First-principles data

orthorhombic Zr3Sc3Rh4In6 [#38], P = 8 GPa; r²SCAN; longest distance from Sc to its first shell of neighbours 3.235 Å; change in volume -6.034 %
monoclinic Sc2In2Al3N7 [#8], -0.8% uniaxial strain parallel to [010]; r²SCAN; longest distance from Sc to its first shell of neighbours 2.324 Å; mean transverse strain 0.260 %